Calculated properties

With MACE-MPA-0 (machine-learned potential), we obtain for Sr4CrFeO6 in C2/m (+1.6% uniaxial strain along [001]) an atomic volume of 16 A^3/atom.
With WC, we obtain for tetragonal Ca4PbO5 in I4 (remark: doubtful: it includes the strain energy of another functional's geometry) a formation energy from the elements of -2.7 eV per atom.
Calculations on monoclinic C3H5ClN2S in P21/c with rVV10 yield an incompressibility of 16 GPa.
With TM, we obtain for tetragonal Sr4Bi2S in I4/mmm (remark: doubtful: it includes the strain energy of another functional's geometry) a formation energy from the elements of -1.2 eV per atom.
With HSE06, we obtain for monoclinic RbAlP in C2/m (constrained to the RbInP lattice) a calculated VBM–CBM gap of 1.0 eV.
With PBEsol, we obtain for SrBi2Se6 in P-31m a formation energy from the elements of -0.4 eV per atom.
Calculations on LaRhTl4Si2 in P4/mmm with PBEsol yield an atomic volume of 23 A^3/atom.
Calculations on monoclinic GeSi13 in Cm (ε = +1.6% along [010], all other strain components zero) with r²SCAN yield an average distance from each atom to its closest neighbor of 2.363 Å, a minimum distance from Ge to its nearest neighbors of 2.404 Å and a longest Ge bond length in the first coordination shell of 2.405 Å.
With r²SCAN, we obtain for CsLaTa2O6 in Fm-3m a mean density of states in a window of roughly ±0.2 eV centred on E_F of 0.299 states/eV per atom.
Calculations on monoclinic Pb2Cd4Se3Te3 in Cm with PBEsol yield a formation energy from the elements of -0.3 eV per atom.
With MACE-MPA-0 (machine-learned potential), we obtain for rhombohedral PbCrF6 in R-3m (remark: without LO-TO splitting) a highest Γ-point phonon frequency of 556 cm-1.
With HSE06+D3(BJ), we obtain for monoclinic C6H2Cl2O4 in P21/c a calculated direct band gap of 1.866 eV.